Relaxed structures from a DFT study of these cases:
- an O vacancy with 2 N in place of 2 O beside it near the interface of amorphous SiO2 on amorphous InGaZnO4
- an O vacancy near the interface of amorphous SiO2 on amorphous InGaZnO4

They can include metastable forms and reference structures, such as a clean host or a free molecule. Learned potentials proposed many of the starting structures, and made any amorphous part.

A periodic cell (Ga20In20N2O147Si35Zn20, charge +4), relaxed in r2SCAN:
244
Lattice="11 0 0 0 11 0 0 0 26.3236" pbc="T T T"
Si 9.339 10.111 0.064
O 7.641 10.005 0.154
O 4.683 10.291 0.206
O 9.827 0.548 0.498
O 6.768 1.916 0.543
Zn 8.889 2.13 0.505
Zn 0.475 5.808 0.463
O 1.552 7.489 0.499
Ga 6.282 0.163 0.728
O 2.116 2.525 0.717
O 4.664 3.743 0.651
O 2.002 10.411 0.8
In 5.418 5.816 0.918
O 9.586 6.021 0.988
O 6.674 7.478 1.133
O 10.017 9.033 1.103
Ga 0.881 8.806 1.796
Zn 3.012 3.9 1.923
In 8.665 7.584 1.868
In 1.818 1.04 2.144
O 9.115 3.274 2.059
O 1.092 4.787 2.125
Zn 4.526 9.487 2.532
O 6.014 10.863 2.506
O 4.289 5.472 2.674
Ga 10.716 3.685 2.788
O 2.647 8.528 2.777
O 10.907 7.602 3.091
O 0.648 10.327 3.14
Zn 7.841 2.502 3.185
O 3.432 0.008 3.306
O 6.015 2.915 3.259
O 0.511 2.139 3.394
O 3.173 2.621 3.433
Zn 3.639 7.074 3.635
O 8.123 8.598 3.624
Zn 0.794 6.013 3.696
Ga 5.526 4.59 3.784
O 6.987 5.716 3.844
Zn 7.388 10.35 3.801
In 4.973 1.275 3.987
O 8.492 0.948 4.143
Ga 2.189 9.879 4.078
O 5.066 8.342 4.176
O 10.344 4.656 4.407
In 10.571 0.673 4.585
Zn 6.77 7.497 4.729
In 9.889 8.265 4.793
O 2.341 6.241 4.855
Ga 2.438 2.257 5.083
In 8.405 5.039 5.255
O 6.184 10.99 5.277
O 1.628 0.627 5.425
O 4.761 4.701 5.472
O 7.275 3.348 5.732
O 2.485 9.099 5.673
Zn 5.003 9.431 5.844
O 10.094 10.022 5.797
O 4.117 1.908 5.905
O 8.502 7.034 5.873
Ga 3.075 5.024 6.144
In 7.865 1.318 6.228
O 10.059 1.992 6.198
O 1.815 3.63 6.227
Zn 10.831 3.777 6.164
O 0.099 7.124 6.167
Ga 1.848 7.544 6.348
Ga 5.637 3.615 6.745
O 6.057 8.022 6.883
In 1.925 10.583 7.227
O 9.409 4.858 7.276
O 2.979 6.449 7.336
O 6.089 1.895 7.523
Ga 9.873 6.724 7.506
O 4.125 10.196 7.462
Ga 4.481 1.015 7.575
Zn 9.83 10.014 7.712
O 7.808 10.688 7.807
O 3.979 4.032 7.904
O 6.427 4.954 7.916
Ga 7.358 8.82 7.899
Zn 5.167 6.606 7.984
Zn 10.436 1.823 8.159
O 1.507 8.73 8.184
O 9.094 8.247 8.291
O 0.248 0.105 8.437
O 2.78 1.384 8.393
O 8.546 2.229 8.356
Ga 2.436 3.204 8.49
Ga 7.994 4.024 8.482
O 0.615 3.347 8.772
O 0.214 6.297 8.93
Ga 6.998 1.155 9.106
In 2.128 7.084 9.306
In 4.637 9.477 9.519
O 5.122 0.573 9.571
N 4.196 7.321 9.577
O 6.683 8.792 9.648
Zn 5.116 4.147 9.697
Ga 10.787 4.692 9.708
O 6.696 3.077 9.821
O 8.925 4.84 9.927
Zn 0.911 9.675 9.888
O 3.273 3.357 10.356
In 3.221 1.2 10.612
O 2.833 10.131 10.573
O 7.75 0.531 10.737
O 10.217 10.063 10.741
In 8.244 9.431 10.841
O 6.115 5.628 11.014
O 1.409 8.043 11.246
O 9.816 2.43 11.347
Ga 7.923 5.643 11.293
Ga 4.93 6.979 11.257
O 0.591 4.931 11.4
Ga 10.469 0.734 11.46
In 7.764 2.514 11.47
O 1.25 1.244 11.573
O 8.835 7.2 11.699
Zn 2.462 4.289 11.864
O 4.865 8.69 12.024
In 10.955 6.92 12.168
N 3.412 6.08 12.3
In 2.816 9.255 12.546
O 5.966 2.54 12.621
Zn 10.351 3.842 12.622
O 8.155 4.328 12.603
O 3.686 0.933 12.77
O 7.612 9.48 12.867
O 2.714 6.814 12.985
O 9.97 0.088 13.251
Si 5.063 1.462 13.448
Zn 7.977 0.21 13.647
In 1.596 1.416 13.614
O 2.543 3.332 13.573
Zn 8.5 7.89 13.601
O 10.434 8.4 13.621
Ga 5.789 9.253 13.56
O 10.408 5.553 13.7
O 5.979 0.179 13.776
O 1.362 10.271 13.787
O 10.881 2.604 14.119
Si 10.778 9.907 14.062
In 6.893 3.699 14.215
O 8.205 2.018 14.298
O 6.553 7.683 14.31
O 4.065 9.31 14.463
O 4.76 2.495 14.748
Si 3.315 3.287 15.004
Si 9.584 2.491 15.077
Si 9.813 5.484 15.195
O 6.234 5.208 15.286
O 8.57 6.571 15.312
O 9.1 4.02 15.453
Si 6.896 6.642 15.514
O 3.362 4.784 15.592
O 10.298 10.05 15.602
O 2.447 2.139 15.852
Si 4.065 9.727 16.052
O 10.998 5.665 16.233
O 9.868 1.538 16.323
O 5.426 10.562 16.311
O 2.763 10.637 16.387
O 7.951 10.777 16.559
Si 9.555 10.98 16.701
O 6.51 7.254 16.938
O 4.142 8.465 17.032
Si 2.572 1.058 17.149
Si 3.519 4.919 17.236
Si 6.549 0.132 17.319
O 4.458 3.632 17.439
O 6.341 1.74 17.481
O 2.001 4.823 17.779
Si 0.502 5.46 17.755
Si 5.163 7.487 17.828
O 4.31 6.126 17.909
O 1.232 1.153 17.997
O 3.838 1.295 18.116
Si 5.046 2.378 18.24
O 10.098 10.671 18.169
O 0.527 6.957 18.347
O 10.48 4.478 18.524
O 6.463 10.492 18.785
Si 0.032 0.712 19.011
O 5.702 8.045 19.244
O 10.091 1.982 19.329
O 2.58 8.07 19.633
O 5.42 2.849 19.722
Si 10.3 3.506 19.817
Si 1.129 7.361 19.785
Si 5.834 9.535 19.93
O 0.614 0.007 20.318
O 4.308 9.907 20.331
O 3.139 3.977 20.416
O 0.15 8.403 20.531
O 1.327 5.995 20.611
O 0.654 3.49 20.685
O 9.04 4.012 20.705
Si 4.684 3.776 20.834
O 5.3 5.273 20.935
Si 3.323 8.762 20.911
Si 1.786 4.537 21.108
Si 0.659 9.736 21.32
O 6.679 9.671 21.284
O 4.089 7.594 21.735
O 2.185 9.475 21.808
Si 5.066 6.366 22.116
O 4.817 3.019 22.244
Si 8.764 3.926 22.3
O 6.522 6.959 22.43
O 7.441 3.055 22.596
O 10.745 9.997 22.597
O 1.99 4.658 22.696
O 6.003 0.803 22.805
O 8.944 8.059 22.836
Si 6.68 10.334 22.789
O 10.126 3.364 22.967
O 8.57 5.401 23.007
Si 6.045 2.381 23.082
O 8.248 10.601 23.116
Si 7.912 6.884 23.212
O 4.425 5.565 23.399
Si 9.422 9.532 23.364
Si 2.963 5.038 23.917
O 5.986 9.382 23.877
Si 10.568 3.423 24.526
O 5.767 2.723 24.641
O 2.369 6.324 24.728
O 0.746 2.348 24.784
O 3.001 3.689 24.831
O 7.638 6.935 24.825
O 9.744 9.513 24.942
O 10.895 4.92 25.111
O 2.84 9.08 25.079
O 2.983 0.908 25.163
O 9.125 3.166 25.275
Si 2.241 2.364 25.419
In 8.715 5.255 25.633
In 6.221 8.424 25.623
Si 2.763 7.564 25.697
Si 3.113 10.458 25.918
Si 5.961 3.191 26.167
O 4.314 7.283 26.196
O 6.872 4.552 26.305

A periodic cell (Ga20In20N2O147Si35Zn20, charge +5, net moment 1 μB), relaxed in r2SCAN:
244
Lattice="11 0 0 0 11 0 0 0 26.3236" pbc="T T T"
Si 9.378 10.134 0.016
O 7.683 10.062 0.17
O 4.688 10.322 0.215
Zn 0.536 5.842 0.342
O 9.932 0.558 0.421
Zn 8.973 2.112 0.356
O 1.602 7.518 0.497
O 6.816 1.963 0.639
O 2.076 2.546 0.634
Ga 6.293 0.188 0.717
O 4.719 3.759 0.691
O 2.021 10.418 0.754
O 9.66 6.03 0.933
In 5.494 5.839 0.974
O 10.086 9.062 1.032
O 6.764 7.487 1.119
Ga 0.891 8.875 1.738
Zn 2.982 3.94 1.809
In 8.78 7.617 1.804
O 9.14 3.303 1.874
In 1.754 1.079 2.055
O 1.088 4.835 2.053
Zn 4.427 9.576 2.46
O 5.949 10.936 2.493
O 4.215 5.52 2.649
Ga 10.674 3.766 2.688
O 2.567 8.593 2.793
Zn 7.745 2.603 2.87
O 0.575 10.444 3.03
O 10.832 7.682 3.106
O 3.36 0.038 3.309
O 3.164 2.64 3.274
O 0.507 2.256 3.373
O 8.129 8.76 3.442
O 6.048 2.982 3.535
O 6.899 5.699 3.627
Zn 0.736 6.07 3.569
Zn 3.557 7.121 3.577
Zn 7.417 10.503 3.713
Ga 5.387 4.649 3.819
In 4.891 1.322 3.944
O 8.41 1.163 4.033
O 5 8.401 4.119
Ga 2.061 9.972 4.06
O 10.209 4.746 4.281
Zn 6.736 7.577 4.296
In 10.45 0.778 4.484
O 2.266 6.246 4.794
In 9.761 8.334 4.806
Ga 2.267 2.349 4.868
In 8.306 5.195 5.129
O 6.217 0.105 5.233
O 1.499 0.706 5.303
O 4.711 4.862 5.54
O 1.893 9.126 5.631
O 8.182 7.183 5.653
O 9.857 10.162 5.706
O 3.958 2.049 5.771
Zn 5.18 9.499 5.763
O 1.616 3.715 5.94
Zn 10.695 3.842 6.029
O 7.288 3.639 6.139
In 7.738 1.465 6.163
O 9.914 2.066 6.169
Ga 2.944 4.98 6.184
O 10.928 7.206 6.241
Ga 1.724 7.441 6.173
Ga 5.442 3.679 6.844
O 3.868 10.318 7.02
In 1.658 10.659 7.092
O 9.373 5.023 7.202
O 5.801 8.228 7.161
O 2.753 6.472 7.34
Ga 4.278 1.079 7.365
O 5.907 1.914 7.456
Zn 9.556 10.135 7.607
Ga 9.914 6.774 7.694
O 3.699 4.044 7.773
Zn 5.012 6.578 7.89
O 7.605 10.65 7.882
Zn 10.277 1.892 8.142
Ga 7.948 4.09 8.143
Ga 7.234 8.791 8.108
O 6.185 4.926 8.169
O 9.032 8.296 8.25
O 0.04 0.122 8.357
O 2.667 1.339 8.379
O 8.37 2.271 8.358
O 1.808 8.938 8.459
Ga 2.369 3.142 8.644
O 0.533 3.368 8.739
In 4.027 9.434 8.982
Ga 6.776 1.061 9.078
O 0.147 6.347 9.108
O 4.962 0.303 9.368
In 2.103 7.062 9.435
N 4.18 7.378 9.496
Ga 10.667 4.647 9.734
O 8.796 4.766 9.809
Zn 0.885 9.921 9.843
Zn 5.21 4.276 9.928
O 6.846 8.491 9.934
O 6.306 2.744 9.966
O 3.277 3.298 10.365
O 7.647 0.438 10.662
In 3.415 1.139 10.667
O 2.712 10.165 10.698
Ga 5.495 7.473 10.803
O 10.352 10.113 10.908
In 8.349 9.491 10.97
O 6.145 5.758 11.051
O 9.778 2.367 11.348
Ga 7.963 5.616 11.275
In 7.727 2.426 11.371
O 0.477 4.798 11.41
O 1.774 7.632 11.586
Ga 10.603 0.791 11.653
O 1.343 1.517 11.706
Zn 2.082 3.751 11.85
O 8.94 7.117 11.755
O 4.929 8.617 12.139
N 3.452 5.71 12.258
In 0.023 6.828 12.261
O 8.173 4.259 12.546
In 2.925 9.19 12.58
O 6.067 2.466 12.736
Zn 10.227 3.776 12.685
O 3.785 0.887 12.818
O 7.713 9.464 12.97
O 3.814 6.026 13.296
O 10.041 0.076 13.37
Si 5.144 1.403 13.55
Ga 5.857 9.19 13.641
O 2.621 3.275 13.662
Zn 8.57 7.832 13.66
O 10.502 8.364 13.653
In 1.699 1.349 13.789
O 10.442 5.479 13.758
O 1.429 10.23 13.803
O 6.038 0.11 13.893
Zn 8.029 0.156 13.876
Si 10.853 9.857 14.126
O 10.936 2.568 14.151
In 6.992 3.662 14.242
O 8.283 1.992 14.397
O 6.668 7.678 14.424
O 4.107 9.233 14.521
O 4.82 2.429 14.842
Si 3.389 3.233 15.091
Si 9.672 2.454 15.153
O 6.319 5.167 15.305
Si 9.895 5.442 15.271
O 8.657 6.525 15.399
O 9.194 3.98 15.545
Si 6.983 6.591 15.591
O 3.409 4.718 15.7
O 10.39 9.973 15.675
O 2.507 2.053 15.909
Si 4.119 9.641 16.113
O 0.125 5.652 16.247
O 9.986 1.473 16.369
O 5.478 10.483 16.376
O 2.816 10.553 16.449
O 8.017 10.761 16.536
Si 9.629 10.925 16.747
O 6.585 7.156 17.029
O 4.213 8.366 17.073
Si 2.632 0.971 17.219
Si 6.619 0.072 17.348
Si 3.568 4.854 17.34
O 6.388 1.673 17.549
O 4.484 3.549 17.529
Si 0.562 5.457 17.791
O 2.047 4.797 17.877
Si 5.231 7.406 17.898
O 1.28 1.087 18.04
O 4.379 6.048 18.011
O 3.895 1.203 18.185
O 10.121 10.636 18.234
Si 5.093 2.298 18.319
O 0.567 6.959 18.368
O 10.494 4.487 18.506
O 6.598 10.402 18.801
Si 0.061 0.699 19.051
O 10.132 1.984 19.322
O 5.76 7.988 19.307
O 2.622 8.107 19.617
O 5.453 2.778 19.803
Si 10.316 3.515 19.798
Si 1.182 7.38 19.794
Si 5.911 9.492 19.951
O 4.386 9.904 20.316
O 0.636 0.035 20.378
O 3.17 3.949 20.45
O 1.412 6.023 20.626
O 0.207 8.418 20.552
O 0.667 3.535 20.669
O 9.026 4.006 20.652
Si 4.712 3.748 20.877
Si 3.379 8.778 20.896
O 5.337 5.244 20.95
Si 1.819 4.548 21.113
O 6.73 9.645 21.314
Si 0.721 9.744 21.348
O 4.116 7.588 21.717
O 2.257 9.5 21.808
Si 5.094 6.366 22.102
Si 8.767 3.937 22.247
O 4.825 3.029 22.313
O 6.541 6.977 22.423
O 7.451 3.075 22.594
O 10.82 9.981 22.639
O 2.007 4.668 22.709
O 6.039 0.807 22.795
O 8.965 8.074 22.78
Si 6.734 10.348 22.792
O 10.148 3.377 22.877
O 8.598 5.414 22.954
Si 6.077 2.378 23.101
O 8.306 10.633 23.085
Si 7.946 6.894 23.171
Si 9.454 9.532 23.328
O 4.455 5.586 23.399
Si 3.005 5.038 23.912
O 6.05 9.421 23.911
Si 10.601 3.443 24.425
O 0.777 2.362 24.672
O 5.839 2.664 24.687
O 3.064 3.678 24.811
O 2.421 6.298 24.779
O 7.696 6.94 24.793
O 9.719 9.476 24.914
O 10.923 4.931 25.032
O 2.999 0.906 25.114
O 2.899 9.071 25.056
O 9.148 3.185 25.166
Si 2.254 2.363 25.343
In 8.754 5.258 25.594
In 6.295 8.411 25.613
Si 2.828 7.569 25.707
Si 3.138 10.464 25.875
Si 6.005 3.212 26.186
O 4.373 7.302 26.233
O 6.909 4.575 26.297

A periodic cell (Ga20In20N2O147Si35Zn20, charge +3, net moment 1 μB), relaxed in r2SCAN:
244
Lattice="11 0 0 0 11 0 0 0 26.3236" pbc="T T T"
O 6.897 4.571 -0.002
Si 9.377 10.121 0.014
O 7.685 10.048 0.145
O 4.758 10.326 0.054
O 9.917 0.563 0.362
Zn 8.938 2.111 0.4
Zn 0.516 5.825 0.385
O 1.573 7.521 0.51
O 6.797 1.941 0.59
O 2.086 2.539 0.639
O 4.679 3.768 0.64
Ga 6.292 0.175 0.71
O 2.119 10.441 0.787
O 9.64 6.056 0.926
In 5.47 5.837 0.986
O 6.736 7.489 1.106
O 10.065 9.07 1.064
Zn 2.973 3.923 1.846
In 8.743 7.614 1.826
Ga 0.867 8.827 1.814
O 9.097 3.321 1.893
In 1.805 1.067 2.094
O 1.056 4.806 2.067
O 5.933 10.854 2.467
O 4.194 5.486 2.643
Zn 4.448 9.505 2.583
Ga 10.653 3.717 2.713
O 2.569 8.559 2.829
Zn 7.741 2.602 2.953
O 0.604 10.402 3.039
O 10.814 7.654 3.117
O 5.93 2.938 3.248
O 0.458 2.183 3.33
O 3.111 2.574 3.292
O 3.397 10.988 3.384
O 8.093 8.698 3.481
O 6.899 5.666 3.615
Zn 0.679 6.02 3.618
Zn 3.538 7.064 3.615
Zn 7.416 10.457 3.709
Ga 5.407 4.594 3.791
O 8.418 1.105 3.991
In 4.918 1.296 3.974
Ga 2.069 9.949 4.112
O 4.987 8.334 4.179
O 10.19 4.705 4.297
Zn 6.719 7.506 4.38
In 10.458 0.72 4.49
O 2.228 6.21 4.796
In 9.736 8.282 4.841
Ga 2.3 2.293 4.939
O 6.229 0.065 5.227
In 8.262 5.097 5.186
O 1.511 0.658 5.336
O 4.683 4.815 5.48
O 8.185 7.098 5.683
O 1.853 9.094 5.668
O 9.782 10.127 5.709
O 4 2.017 5.809
O 7.129 3.444 5.76
Zn 5.173 9.483 5.806
O 1.611 3.686 5.935
O 9.944 2.031 6.12
Zn 10.682 3.824 6.066
In 7.779 1.42 6.157
Ga 2.947 4.944 6.176
O 10.902 7.105 6.223
Ga 1.695 7.402 6.191
Ga 5.479 3.628 6.76
O 5.818 8.165 7.127
O 3.891 10.31 7.079
O 9.245 4.893 7.225
In 1.685 10.618 7.172
O 2.795 6.449 7.304
Ga 4.313 1.067 7.463
O 5.95 1.895 7.486
Ga 9.835 6.655 7.657
Zn 9.586 10.064 7.652
O 3.732 4.022 7.76
Zn 5.02 6.534 7.888
O 7.618 10.586 7.923
O 6.235 4.896 8.036
Zn 10.347 1.847 8.092
Ga 7.228 8.731 8.104
O 9.012 8.212 8.233
O 8.422 2.179 8.263
O 0.048 0.079 8.357
O 2.684 1.363 8.43
Ga 7.879 3.973 8.465
O 1.852 8.895 8.465
Ga 2.403 3.177 8.695
O 0.558 3.333 8.741
O 0.146 6.26 8.991
Ga 6.844 1.041 9.061
In 4.066 9.408 9.056
O 4.992 0.37 9.387
In 2.107 6.967 9.372
N 4.189 7.311 9.509
O 6.623 2.988 9.829
Ga 10.743 4.622 9.762
Zn 5.187 4.268 9.906
O 8.874 4.769 9.897
O 6.786 8.481 9.929
Zn 0.943 9.629 10.033
O 3.356 3.366 10.405
O 7.618 0.474 10.705
In 3.324 1.123 10.672
O 2.833 10.097 10.742
Ga 5.477 7.404 10.841
O 10.259 10.095 10.789
In 8.295 9.47 10.941
O 6.175 5.709 11.04
O 1.422 7.944 11.24
O 9.818 2.376 11.331
Ga 7.984 5.611 11.332
In 7.771 2.439 11.428
O 0.579 4.845 11.421
Ga 10.574 0.74 11.529
O 1.321 1.33 11.596
O 8.918 7.133 11.783
Zn 2.469 4.277 11.922
O 4.937 8.556 12.17
In 0.035 6.85 12.253
Zn 10.359 3.771 12.65
O 8.212 4.256 12.597
N 3.264 5.999 12.639
In 2.885 8.999 12.598
O 6.04 2.525 12.666
O 3.767 0.964 12.813
O 7.691 9.474 12.955
O 10.045 0.063 13.304
O 2.651 6.807 13.368
Si 5.142 1.451 13.503
In 1.702 1.362 13.641
O 2.594 3.303 13.635
Ga 5.855 9.214 13.633
O 10.458 5.486 13.743
Zn 8.577 7.863 13.658
O 10.505 8.367 13.674
O 6.047 0.164 13.831
Zn 8.044 0.187 13.772
O 1.446 10.219 13.795
O 10.944 2.554 14.134
Si 10.867 9.875 14.099
In 6.967 3.692 14.231
O 8.271 2.001 14.383
O 6.701 7.724 14.473
O 4.148 9.297 14.539
O 4.842 2.492 14.8
Si 3.388 3.27 15.045
Si 9.671 2.465 15.123
O 6.356 5.192 15.345
Si 9.912 5.444 15.251
O 8.692 6.537 15.424
O 9.208 3.987 15.533
Si 7.021 6.617 15.614
O 10.391 10.018 15.648
O 3.452 4.75 15.667
O 2.542 2.126 15.921
Si 4.157 9.728 16.108
O 0.147 5.632 16.232
O 9.979 1.51 16.366
O 5.494 10.612 16.351
O 2.841 10.613 16.467
O 8.037 10.777 16.58
Si 9.647 10.957 16.731
O 6.625 7.173 17.063
O 4.292 8.485 17.107
Si 2.66 1.046 17.203
Si 3.604 4.9 17.298
Si 6.638 0.132 17.35
O 4.576 3.648 17.548
O 6.444 1.735 17.571
Si 0.6 5.454 17.766
O 2.086 4.796 17.851
Si 5.261 7.46 17.897
O 4.349 6.138 17.968
O 1.319 1.15 18.054
O 3.924 1.29 18.172
O 10.174 10.661 18.21
Si 5.135 2.363 18.311
O 0.611 6.965 18.333
O 10.534 4.505 18.519
O 6.561 10.44 18.793
Si 0.096 0.725 19.036
O 10.15 1.998 19.328
O 5.776 8.01 19.329
O 2.642 8.127 19.615
O 5.479 2.799 19.815
Si 10.333 3.529 19.802
Si 1.206 7.39 19.764
Si 5.917 9.521 19.954
O 0.652 0.042 20.367
O 3.168 3.936 20.448
O 4.397 9.918 20.358
O 0.219 8.421 20.519
O 1.43 6.029 20.593
O 0.67 3.545 20.694
O 9.041 4.019 20.654
Si 4.711 3.75 20.879
Si 3.383 8.786 20.909
O 5.314 5.254 20.955
Si 1.829 4.562 21.109
Si 0.717 9.745 21.329
O 6.772 9.689 21.294
O 4.103 7.59 21.733
O 2.248 9.5 21.809
Si 5.087 6.371 22.114
Si 8.768 3.942 22.249
O 4.822 3.021 22.307
O 6.542 6.974 22.398
O 7.449 3.073 22.567
O 10.805 9.97 22.614
O 2.016 4.714 22.697
O 6.051 0.806 22.821
O 8.959 8.068 22.785
Si 6.749 10.347 22.794
O 10.137 3.379 22.896
O 8.586 5.417 22.951
Si 6.079 2.383 23.101
O 8.317 10.629 23.118
Si 7.931 6.894 23.181
Si 9.459 9.518 23.343
O 4.457 5.594 23.416
Si 2.996 5.057 23.923
O 6.066 9.367 23.857
Si 10.581 3.443 24.452
O 0.762 2.366 24.686
O 5.837 2.71 24.667
O 3.037 3.685 24.794
O 2.407 6.317 24.779
O 7.663 6.935 24.793
O 9.75 9.444 24.92
O 10.909 4.932 25.048
O 2.988 0.916 25.085
O 2.869 9.079 25.056
O 9.131 3.183 25.189
Si 2.244 2.366 25.352
In 8.729 5.258 25.616
In 6.244 8.437 25.622
Si 2.799 7.584 25.723
Si 3.167 10.48 25.858
Si 5.987 3.213 26.187
O 4.342 7.311 26.243

A periodic cell (Ga20In20N2O147Si35Zn20, charge +4), relaxed in r2SCAN:
244
Lattice="11 0 0 0 11 0 0 0 26.3236" pbc="T T T"
Si 9.383 10.13 0.026
O 4.722 10.308 0.149
O 7.688 10.041 0.168
O 9.915 0.562 0.425
Zn 8.935 2.109 0.389
Zn 0.527 5.816 0.377
O 1.59 7.505 0.527
O 6.793 1.933 0.588
O 4.689 3.762 0.65
Ga 6.292 0.166 0.725
O 2.087 2.532 0.65
O 2.07 10.421 0.797
O 9.651 6.037 0.937
In 5.481 5.826 0.982
O 6.743 7.481 1.124
O 10.084 9.06 1.052
Zn 2.98 3.915 1.845
In 8.763 7.612 1.813
Ga 0.884 8.846 1.792
O 9.105 3.307 1.899
In 1.788 1.068 2.1
O 1.06 4.797 2.073
O 5.949 10.864 2.494
O 4.199 5.485 2.645
Zn 4.446 9.516 2.551
Ga 10.654 3.715 2.718
O 2.578 8.562 2.829
Zn 7.743 2.59 2.941
O 10.816 7.668 3.131
O 0.601 10.407 3.058
O 3.124 2.582 3.31
O 5.943 2.923 3.285
O 0.47 2.193 3.364
O 3.393 10.991 3.379
O 8.103 8.699 3.47
O 6.897 5.644 3.613
Zn 0.681 6.031 3.588
Zn 3.543 7.065 3.607
Zn 7.426 10.454 3.726
Ga 5.397 4.582 3.789
O 8.422 1.107 4.013
In 4.922 1.279 3.983
Ga 2.075 9.941 4.111
O 4.991 8.339 4.186
O 10.184 4.711 4.303
Zn 6.719 7.497 4.317
In 10.465 0.709 4.502
O 2.225 6.205 4.79
In 9.721 8.281 4.849
Ga 2.305 2.292 4.946
In 8.254 5.102 5.189
O 6.24 0.049 5.26
O 1.524 0.656 5.352
O 4.682 4.809 5.485
O 8.15 7.104 5.679
O 1.842 9.086 5.667
O 9.764 10.125 5.731
O 4.016 2.016 5.827
O 7.139 3.45 5.799
Zn 5.196 9.447 5.829
O 1.623 3.673 5.972
Zn 10.688 3.819 6.04
O 9.96 2.03 6.127
In 7.787 1.428 6.154
Ga 2.947 4.954 6.172
O 10.882 7.108 6.24
Ga 1.675 7.392 6.174
Ga 5.466 3.605 6.757
O 3.896 10.28 7.089
O 9.24 4.883 7.227
In 1.693 10.604 7.173
O 2.756 6.446 7.312
O 5.743 8.177 7.259
Ga 4.335 1.029 7.46
O 5.958 1.88 7.503
Ga 9.826 6.635 7.672
Zn 9.564 10.04 7.675
O 3.735 4.04 7.767
Zn 5.015 6.484 7.968
O 7.611 10.534 8.001
Zn 10.362 1.829 8.085
O 6.229 4.867 8.055
Ga 7.207 8.685 8.201
O 8.435 2.149 8.256
O 8.995 8.174 8.261
O 0.048 0.056 8.361
O 2.695 1.342 8.414
Ga 7.888 3.947 8.457
O 1.841 8.903 8.471
Ga 2.41 3.151 8.656
O 0.574 3.313 8.756
O 0.141 6.233 9.003
Ga 6.855 1.02 9.081
In 4.115 9.364 9.065
O 4.998 0.342 9.39
In 2.055 7.002 9.355
N 4.131 7.256 9.565
O 6.655 2.958 9.831
Ga 10.756 4.59 9.784
Zn 5.203 4.207 9.899
O 8.887 4.757 9.893
O 6.725 8.412 10.005
Zn 0.909 9.66 10.021
O 3.376 3.313 10.368
O 7.607 0.472 10.743
In 3.319 1.112 10.652
O 2.825 10.098 10.706
O 10.209 10.093 10.783
O 6.174 5.651 11.033
Ga 5.316 7.285 11.006
In 8.233 9.458 10.974
O 1.391 7.982 11.247
O 9.838 2.389 11.322
Ga 7.98 5.607 11.317
O 0.636 4.857 11.417
Ga 10.555 0.731 11.532
In 7.788 2.435 11.453
O 1.316 1.291 11.591
O 8.904 7.131 11.784
Zn 2.584 4.319 11.899
O 4.949 8.687 12.143
N 3.549 6.117 12.235
In 0.011 6.862 12.232
Zn 10.391 3.786 12.644
O 8.224 4.262 12.593
In 2.912 9.133 12.606
O 6.036 2.532 12.658
O 3.766 0.955 12.801
O 2.797 6.792 12.932
O 7.707 9.48 13.011
O 10.048 0.077 13.306
Si 5.139 1.458 13.498
In 1.7 1.399 13.634
O 2.619 3.341 13.604
O 10.466 5.499 13.732
Zn 8.582 7.855 13.673
O 10.518 8.377 13.665
Ga 5.858 9.233 13.655
O 6.044 0.178 13.848
Zn 8.047 0.185 13.835
O 1.446 10.25 13.8
O 10.956 2.576 14.129
Si 10.867 9.886 14.098
In 6.975 3.693 14.229
O 8.285 2.016 14.36
O 6.646 7.673 14.41
O 4.138 9.297 14.547
O 4.837 2.503 14.788
Si 3.39 3.291 15.034
Si 9.678 2.479 15.114
Si 9.906 5.462 15.238
O 6.343 5.174 15.353
O 8.668 6.546 15.381
O 9.208 4.001 15.517
O 3.437 4.782 15.637
Si 6.991 6.614 15.588
O 10.383 10.023 15.642
O 2.527 2.132 15.88
Si 4.141 9.726 16.122
O 0.125 5.67 16.23
O 9.979 1.518 16.349
O 5.495 10.58 16.365
O 2.83 10.626 16.453
O 8.031 10.794 16.564
Si 9.644 10.967 16.729
O 6.604 7.207 17.022
O 4.248 8.472 17.109
Si 2.644 1.061 17.186
Si 3.594 4.914 17.279
Si 6.635 0.133 17.356
O 4.541 3.633 17.487
O 6.425 1.737 17.552
O 2.076 4.821 17.826
Si 0.587 5.476 17.765
Si 5.251 7.467 17.89
O 1.3 1.173 18.028
O 4.373 6.123 17.962
O 3.908 1.298 18.155
O 10.168 10.674 18.206
Si 5.118 2.376 18.288
O 0.602 6.979 18.342
O 10.53 4.512 18.509
O 6.577 10.455 18.806
Si 0.091 0.741 19.03
O 10.14 2.01 19.32
O 5.782 8.021 19.311
O 2.642 8.115 19.628
O 5.467 2.845 19.778
Si 10.332 3.54 19.797
Si 1.195 7.398 19.778
Si 5.916 9.527 19.956
O 4.39 9.923 20.338
O 0.661 0.06 20.354
O 3.171 3.981 20.441
O 0.214 8.444 20.519
O 1.397 6.039 20.613
O 0.676 3.545 20.68
O 9.047 4.036 20.656
Si 4.713 3.782 20.866
Si 3.383 8.795 20.911
O 5.328 5.28 20.959
Si 1.821 4.572 21.112
O 6.748 9.675 21.312
Si 0.719 9.768 21.325
O 4.115 7.612 21.745
O 2.248 9.517 21.806
Si 5.09 6.385 22.126
O 4.83 3.036 22.285
Si 8.775 3.951 22.25
O 6.541 6.986 22.44
O 7.454 3.083 22.569
O 10.801 10 22.605
O 2.009 4.701 22.704
O 6.043 0.817 22.805
O 8.966 8.082 22.8
Si 6.737 10.357 22.802
O 10.144 3.38 22.894
O 8.597 5.423 22.962
Si 6.078 2.394 23.087
O 8.306 10.64 23.113
Si 7.945 6.902 23.194
Si 9.459 9.542 23.34
O 4.449 5.594 23.415
Si 2.995 5.043 23.925
O 6.054 9.407 23.898
Si 10.587 3.432 24.448
O 0.763 2.351 24.694
O 5.831 2.711 24.659
O 3.04 3.669 24.798
O 2.408 6.296 24.797
O 7.689 6.941 24.811
O 9.756 9.489 24.919
O 2.989 0.899 25.116
O 10.915 4.918 25.053
O 2.873 9.066 25.076
O 9.134 3.174 25.183
Si 2.245 2.354 25.359
In 8.741 5.248 25.615
In 6.264 8.421 25.627
Si 2.81 7.566 25.732
Si 3.15 10.461 25.887
Si 5.989 3.206 26.178
O 4.357 7.298 26.244
O 6.904 4.561 26.319
